{"formula": "Ba1 F11 Y3", "sg": "Pmma, no. 51", "xc": "r2SCAN", "average partial charge on barium by Bader partitioning [e]": 1.71, "average partial charge on yttrium by Bader partitioning [e]": 2.43, "average partial charge on fluorine by Bader partitioning [e]": -0.82}
{"formula": "Au4 Cu2 Ga1 Sb1", "sg": "R-3m, no. 166", "xc": "r2SCAN", "average partial charge on copper by Bader partitioning [e]": 0.37, "average partial charge on gold by Bader partitioning [e]": -0.50, "average partial charge on gallium by Bader partitioning [e]": 0.75, "average partial charge on antimony by Bader partitioning [e]": 0.52}